Simulation summary

Within r2SCAN+rVV10, Ag2 Cd1 S1 Se3 Sn1 [Pc] is found to have a bulk modulus B$_0$ of 50 GPa.

The (10$\bar{2}$) face of As1 S3 Sc6 [P2$_1$/m] was studied in r2SCAN meta-GGA, where its WF equals 3.7 eV.

Ag2MgSiTe4 [I-42m] (temperature: 300) was studied in Boltzmann equation in the hybrid HSE06, where its mean phonon thermal conductivity at 300 K from Boltzmann transport with the HSE06 hybrid functional equals 1.39 W m-1 K-1, its lattice contribution to the thermal conductivity at 300 K, minimized over direction (Boltzmann equation, HSE06 hybrid functional) equals 1.18 W m-1 K-1, its anisotropy factor κ$_{lat}$(max)/κ$_{lat}$(min) at T = 300 K from the BTE with the HSE06 hybrid functional equals 1.27, its HSE06 mean relative line width of the phonon modes at 300 K from the Peierls-Boltzmann equation equals 3.22 % and its wave-like tunneling fraction of κ$_L$ at 300 K from the Boltzmann transport equation with HSE06 equals 6.41 %.

Dy2 Mg1 O6 Ti1 [P2$_1$/c] was studied in PBE0 (remark: 4f levels left out), where its computed direct gap E$_g$^dir equals 5.98 eV.

Within r2SCAN meta-GGA, Cd1 Hg2 Te3 [Imm2] (carriers: holes, per-atom: 0.05) is found to have a superconducting T$_c$ at 0.05 holes/atom (r2SCAN) of 0.0 K, an anisotropic T$_c$ at a doping of 0.05 holes per atom (r2SCAN) of 0.0 K, an electron-phonon coupling strength calculated with r2SCAN at a hole concentration of 0.05 per atom of 0.155 and a logarithmic average frequency of the Eliashberg function α²F(ω) from r2SCAN with 0.05 doped holes per atom of 5.1 meV.

Within r2SCAN+rVV10, Se4 Sn5 [P2$_1$/c] is found to have a theoretical density of 5.82 g/cm^3, an energy relative to competing phases of 97 meV/atom and an atomisation energy per atom of 3.45 eV atom⁻¹.

Within r2SCAN meta-GGA, Co2 In2 Mn1 [Immm] is found to have a theoretical density of 8.41 g/cm^3, an energy relative to competing phases of 173 meV/atom, an atomisation energy per atom of 3.41 eV atom⁻¹ and a density of states at the Fermi level of 0.51 per eV per atom.

Al1 Bi3 S6 [Cmc2$_1$] was studied in r2SCAN+rVV10, where its formation energy per atom equals -0.6 eV atom⁻¹.

aluminate sodalite Sr$_4$Al$_6$O$_{12}$S was studied in r2SCAN meta-GGA, where its total magnetic moment per atom equals 0.0 μB per atom.

Al4 Ga2 O9 [C2/m] was studied in HSE06 hybrid DFT, where its computed direct gap E$_g$^dir equals 5.65 eV, its computed fundamental gap including spin–orbit effects equals 5.55 eV, its theoretical density equals 4.48 g/cm^3 and its energy relative to competing phases equals 9 meV/atom.

Ni1 O4 Te1 [P2$_1$/c] was studied in r2SCAN+U with independent particles and r2SCAN+U's gap, at long wavelengths, where its long-wavelength birefringence in the independent-particle approximation equals 0.120 and its zero-frequency IPA refractive index n(0) equals 2.16.

Within r2SCAN+rVV10, Bi2 O4 Sr1 [C2/m] is found to have a computed band-gap energy of 3.1 eV.

Within derived from first-order quasi-harmonic phonons in HSE06 (with r2SCAN's k-mesh correction), O4 Si1 Zr1 [I4$_1$/amd] is found to have a mean linear CTE (300–1000 K) mismatch with 5 × 10⁻⁶/K (HSE06) of 0.97 ×10⁻⁶ K⁻¹.

Within r2SCAN meta-GGA, O1 Sc1 Ti1 [P3m1] is found to have a theoretical density of 4.43 g/cm^3, an energy relative to competing phases of 122 meV/atom, an atomisation energy per atom of 5.87 eV atom⁻¹ and a density of states at the Fermi level of 0.47 per eV per atom.

Hg1 Lu2 O4 [P$\bar{3}$m1] (temperature: 300) was studied in Boltzmann equation in the hybrid HSE06, where its mean phonon thermal conductivity at 300 K from Boltzmann transport with the HSE06 hybrid functional equals 5.44 W m-1 K-1, its lowest principal lattice thermal conductivity κ$_{lat}$ at T = 300 K with the HSE06 hybrid functional equals 5.32 W m-1 K-1, its anisotropy factor κ$_{lat}$(max)/κ$_{lat}$(min) at T = 300 K from the BTE with the HSE06 hybrid functional equals 1.07, its HSE06 mean relative line width of the phonon modes at 300 K from the Peierls-Boltzmann equation equals 2.50 % and its wave-like tunneling fraction of κ$_L$ at 300 K from the Boltzmann transport equation with HSE06 equals 3.00 %.

Within r2SCAN meta-GGA, the (0001) face of Ag1 La1 Te2 [P3m1] (remark: may be polar) is found to have a surface energy γ of 0.4 J m⁻².